PtPdSi in Amm2, No. 38, (010) slab, 9.3 Å film
functional: PET-OMAD-S (machine-learned potential)
remark: doubtful: the cells may differ in a second way, such as a distortion that only some of them made, so their differences needn't come from the stated change
surface energy: 2.05 J/m2

HfTiN2 in P63/mmc, (11-20) surface, 4.6 Å film
functional: PET-OMAD-S (machine-learned potential)
surface energy: 2.68 J/m2

ordered In0.25Ga0.75P0.25Sb0.75 in P1, No. 1, (010) slab, 10.7 Å film
functional: DFT-PBEsol
surface energy: 0.47 J/m2

Ga3Bi in P63/mmc, (0001) surface, 4.6 Å film
functional: DFT (r2SCAN)
surface energy: 0.46 J/m2

V5Ge in Cmmm, No. 65, (010) slab, 6.1 Å film
functional: optB88-vdW
remark: doubtful: it includes the strain energy of another functional's geometry
surface energy: 3.12 J/m2

LaPd8In2 in P-1, No. 2, (010) slab, 12.3 Å film
functional: r²SCAN+SOC
remark: doubtful: it includes the strain energy of another functional's geometry
surface energy: 1.31 J/m2

Hf5In3 in P4/mmm, No. 123, (110) slab, 6.5 Å film
functional: DFT-PBEsol
surface energy: 1.70 J/m2

MgZr2N3 in Pnma, (001) surface, 9.5 Å film
functional: PET-MAD-S 1.6 (machine-learned potential)
surface energy: 2.60 J/m2

cesium tetrafluoroarsenite in C2, No. 5, (100) slab, 11.4 Å film
functional: hybrid DFT (HSE06)
surface energy: 0.07 J/m2

La2Cu2Ga in P4/mbm, No. 127, (101) slab, 5.2 Å film
functional: r²SCAN+D4
surface energy: 1.07 J/m2

Ni2AgCuIn2 in P3m1, No. 156, (11-20) slab, 6.5 Å film
functional: DFT (LDA)
surface energy: 1.40 J/m2

La2ZnSi in P21/m, (010) surface, 8.2 Å film
functional: DFT-PBEsol
surface energy: 1.07 J/m2

L21 Ni2CuSb, (110) slab, 4.2 Å film
functional: HSE12s+SOC
remark: doubtful: it includes the strain energy of another functional's geometry
surface energy: 1.22 J/m2

ZrCoSi in P21/m, (010) surface, 7.5 Å film
functional: SG4
remark: doubtful: it includes the strain energy of another functional's geometry
surface energy: 2.72 J/m2

NaLi4NBr2 in R-3m, No. 166, (11-20) slab, 7.6 Å film
functional: MACE-MPA-0 (machine-learned potential)
surface energy: 0.29 J/m2

CaNiSb2 in P4/nmm, No. 129, (100) slab, 10.8 Å film
functional: DFT (r2SCAN)
surface energy: 0.76 J/m2